Simulation summary

crystal	symmetry	case	theory	CBM effective mass [mₑ]
Li4OBr2	I4/mmm, No. 139	-1% biaxial strain in the (110) plane	AM05	0.42
LiBi4Nb3O14	C2/c	+3% shear strain between [001] and [010]	GGA-PBEsol	1.25
CaZn2O3	P3m1, No. 156	-	r²SCAN	0.26
Na3AlF6	I4/mmm, No. 139	at 10 GPa	GGA-PBEsol	0.59